Computed values

formula & symmetry & functional & refractive index in r2SCAN & birefringence in r2SCAN \\
\hline
Bi$_{8}$Zr$_{3}$Ti$_{5}$O$_{28}$ & P1, No. 1 & r2SCAN, on the structure from HSE06, of the electrons alone, at long wavelengths & 2.366 & 0.049 \\
CsTl$_{4}$InAl$_{4}$Ge$_{5}$O$_{20}$ & P$\bar{4}$, No. 81 & r2SCAN, on the structure from HSE06, of the electrons alone, at long wavelengths & 1.685 & 0.041 \\